Calculated properties

PtLi2O2 in Immm; MACE-MPA-0 (machine-learned potential); volume: 10.9 Å³/atom
HfZrSr2O6 in I4/m; PBEsol; formation energy: -3.63 eV/atom
TiInO3 in R3c; PBEsol; formation energy: -2.25 eV/atom
NiDy2As2 in P63/mmc; PBE; lattice constant a: 4.097 Å; lattice constant c: 14.26 Å
fcc Ru; PBEsol; bulk modulus: 342 GPa; vs experiment: Ru (hexagonal, P63/mmc): bulk modulus 321 GPa
Bi3Fe2NiO9 in C2/m; PBE+U; net magnetic moment: 0.00 μB/atom
HfSiC2 in P63mc, biaxial ε_∥ = +1.5%, (10-10) plane; r2SCAN; lowest optical phonon at the zone centre (negative if imaginary): 48.93 cm⁻¹; mean electronic relative permittivity: 10.92; long-wavelength refractive index (mean over directions): 3.304
CuRhCs4C4 in P-3m1, biaxial ε_∥ = +1.5%, (11-20) plane; PBEsol; volume: 28.4 Å³/atom